Calculated properties

formula & system & functional & remark & thermochemical threshold energy at 0 K [eV] \\
\hline
gas-phase dissociative ionization e⁻ + VO(OMe) → V(OMe)⁺ + O + 2 e⁻ & - & B2GP-PLYP-D3(BJ)//ωB97X-D3(BJ) & not checked against measurements & 13.04 \\
reaction La(OH)$_{3}$(g) + e⁻ → La(OH)$_{2}$(g) + OH⁻(g) & - & CCSD(T)//ωB97X-D3(BJ) & not checked against measurements & 3.43 \\
the gas-phase ion-pair formation e⁻ + Ru(C6H6)(C4H6) → Ru(C4H6)⁻ + C6H6⁺ + e⁻ & ligand: butadiene & B2GP-PLYP-D3(BJ)//ωB97X-D3(BJ) & not checked against measurements & 12.24 \\
gas-phase ion-pair formation e⁻ + AlH(SMe) → AlH⁺ + SMe⁻ + e⁻ & - & B2GP-PLYP-D3(BJ)//ωB97X-D3(BJ) & not checked against measurements & 8.80 \\
gas-phase dissociative electron attachment e⁻ + Hf(NH2)(NMe2)3 → Hf(NMe2)3 + NH2⁻ & - & PBE0-D3(BJ)//ωB97X-D3(BJ) & not checked against measurements & 3.93 \\
WO⁺ + Br + 2e⁻ channel in electron ionization of gaseous WOBr & - & PBE0-D3(BJ)//ωB97X-D3(BJ) & not checked against measurements & 11.84 \\
gas-phase negative ion formation via e⁻ + CH$_{2}$ClI → CH$_{2}$Cl + I⁻ & - & PBE0-D3(BJ)//ωB97X-D3(BJ) & not checked against measurements & -0.91 \\
SiBr⁺ + H + 2e⁻ channel in electron ionization of gaseous SiHBr & - & ωB97M-V//ωB97X-D3(BJ) & not checked against measurements & 10.22 \\